interface between Al₀.₆P₀.₄O₁.₉ and GaN; dielectric-dependent PBE0 (remark: a learned potential made the glass); calculated Eg of the dielectric: 8.619 eV
Al₄C₃(0001) covered by ScPd₃(111); r²SCAN+rVV10; shortest distance across the interface: 2.41 Å; interface dipole: 1.18 eV